First-principles data

DFT-r2SCAN gives the (111) CTB in cubic silicon (Si) (space group Fd-3m, #227) (under 3% tensile strain along the plane's normal, counting the work against that constant stress, repeated every 36 Å) (remark: not checked against measurements; a shift away from the gap comes only from the repetition) a theoretical BGN of -0.032 eV, a valence band edge shift with respect to the perfect crystal of 0.024 eV and a ΔEc relative to the perfect crystal (positive = higher in energy) of 0.056 eV. ωB97X-D3(BJ) gives gaseous ZrCp2Cl2 (name: dichlorobis(cyclopentadienyl)zirconium) a smallest zirconium–carbon internuclear separation (central atom to ligand) of 2.481 Å, a longest Zr–C distance from the central atom to a ligand of 2.522 Å, a r(Zr-Cl) (center to ligand) of 2.412 Å, a chlorine–zirconium–chlorine angle of 100 degrees, a θ_min(Cl–Zr–Cp) of 105 degrees and a Cl-Zr-Cp angle (max.) of 107 degrees. DFT-r2SCAN predicts that Al,Gd-codoped t-ZrO2 (P42/nmc) with 3.12% Al and 3.12% Gd on the cation sublattice and 1.56% of O sites vacant for charge compensation (stress-free, one quasi-random Zr30AlGdO63 cell) (remark: the same calculation in r2SCAN+rVV10 missed its lab check) has an energy relative to the polar orthorhombic Pca2_1 phase of -4.5 meV per formula unit. RPBE//rev-vdW-DF2 gives CH3OH/Al3Ti(110) (Al-terminated) (remark: the same calculation in rev-vdW-DF2 missed its lab check) an adsorption energy E_ads (negative = bound) of -0.25 eV and a formation energy E_f with respect to gaseous CH4, H2O and H2 of 1.04 eV. optB88-vdW//r2SCAN+rVV10 gives the reaction O-H* + HfCp(NMe2)3 → O-Hf(C5H5)(NMe2)2* + HNMe2 (HfCp(NMe2)3 = (cyclopentadienyl)tris(dimethylamido)hafnium) at a full inhibitor layer of butanoic acid (bound by nPrCOOH + OH* → C4H7O2* + H2O; 5.0 per nm²), less one molecule per cell, on amorphous HfO2 surface with an OH density of 6.7 nm⁻² (1.19 nm² cell) (remark: not checked against measurements; a surface atom is drawn up, over an unknown barrier; one patch of a glass that a learned potential made) an E(adsorbed products) − E(separated reactants) of -0.40 eV and a reaction energy between isolated reactants and isolated products of -0.32 eV. r2SCAN+rVV10//rev-vdW-DF2 gives the surface reaction hfac(ads) + CH3OH(ads) → Hhfac(ads) + CH3O(ads) on Rh(111) (Hhfac: hexafluoroacetylacetone (enol), hfac: hexafluoroacetylacetonate) (remark: not checked against measurements; the slab's lower magnetic state isn't used) a surface reaction energy ΔE, each adsorbate in its own cell of -0.16 eV. ωB97M-V//ωB97X-D3(BJ) predicts that I atom loss from gas-phase FeI2(CO)3⁻ to give FeI(CO)3⁻ (remark: not checked against measurements; a ground state's spin is unsure) has a dissociation energy D_0 of 2.19 eV. r2SCAN+rVV10 predicts that pseudomorphic Rh on bare WC(0001), ending in W (2 monolayers) has a work function of 4.88 eV, a shortest interfacial bond length to substrate W of 2.66 Å, a net Bader charge per atom of the first layer of -0.32 e, a magnitude of the Hirshfeld spin population N↑ − N↓ per atom in the top layer of 1.28 μB and a surface d-band center vs. EF, top layer of -1.55 eV.